First-principles data

gas-phase dissociation Mo(NtBu)2(OH)⁺ → Mo(NtBu)(OH) + NtBu⁺ (rearranged) | ωB97M-V//ωB97X-D3(BJ) (remark: not checked against measurements) | dissociation energy D_0 3.25 eV
a-In–Ga–Zn–O with cation ratio In:Ga:Zn = 2:1:1, Ga atom (bonded to 4 O at 1.83 to 1.90 Å) (the higher in coupling of 2 such), undefected host, quenched structure no. 7 | LAK on r²SCAN geometries (remark: such values missed their lab check; a learned potential made the glass) | C_Q (e²qQ/h) of ⁷¹Ga 19.1 MHz
aqueous cleavage of the Si-N bond of Si(OH)3-NHSiH3 (a cluster model of silicon nitride) by H2O2 (keeping its O-O bond), microsolvated by 3 extra waters, 1 mol/L etchant, associative route | PBE0-D3(BJ)/SMD//B3LYP-D4 (remark: this method missed its lab check; ωB97M-V's Si-N barriers are far below those from measured etch rates) | largest free energy barrier at 25 °C measured from the reactants or any preceding minimum 84.2 kJ mol⁻¹ | log10(k_Eyring/s⁻¹) per bond at 25 °C with 1 mol/L etchant -2.0
gaseous In(OH), name: hydroxoindium | ωB97M-V without VV10//ωB97X-D3(BJ) | permanent dipole moment 1.96 D